tetragonal LiSc₄Mg₅ (space group #123) by GGA-PBE → ρ_calc 2.25 g/cm^3, ΔE vs. competing phases 4 meV per atom, cohesive energy per atom 2.60 eV/atom, N(EF) 1.02 per eV per atom